Computed values

Sr2MnTeO6 in #87 by PET-OMat-S (machine-learned potential) (remark: not the ground state) → lowest optical phonon frequency at Γ (imaginary shown as negative) -59.91 cm-1